DFT results

2H-MoTe$_{2}$ in P6$_{3}$/mmc, In at the Mo position (In$_{\mathrm{Mo}}$) by HSE06 hybrid DFT -> distance from the In atom to its nearest neighbour, Te (charge -2) 2.85 Å, displacement of the In atom from the lattice site (charge -2) 0.11 Å